{"compound": "Ba2 In3 Pt4 Sb1", "space_group": "P-4m2, No. 115", "method": "r2SCAN", "average net Bader charge per Ba atom [e]": 1.33, "average net Bader charge per Pt atom [e]": -1.15, "average net Bader charge per In atom [e]": 0.57, "average net Bader charge per Sb atom [e]": 0.22}